compound & space group & functional & elastic constant C44 [GPa] & Poisson's ratio (Hill average) & longitudinal speed of sound in a polycrystal [km/s] & transverse speed of sound in a polycrystal [km/s] & elastic Debye temperature [K] \\
\hline
Hg$_{4}$SSe$_{3}$ & P$\bar{4}$m2, tetragonal & Stillinger-Weber (force field) & 24.15 & 0.339 & 3.174 & 1.567 & 173.8 \\